At the r²SCAN level, MoCu3AsSe3(110) (#28) shows an ionisation energy of 4.38 eV.

According to r²SCAN, CaCdAsO5H (#19) has a bulk modulus B0 of 75 GPa.

At the r2SCAN+rVV10 level, tetragonal chalcocite (Cu2S) shows a ρ of 6.14 g/cm3, a formation energy ΔEcp relative to the most competing phases of 25 meV per atom and a cohesive energy Ec of 3.97 eV/atom. Measurements on it find a density of 5.93 g/cm³ (tetragonal, quenched high-pressure form, specific gravity). Measurements on Cu2S (phase not stated) find a cohesive energy of 3.55 eV per atom (heats of formation).

According to r2SCAN+rVV10, TaTlK3O3F3 (#107) has an enthalpy of formation of -2.74 eV/atom.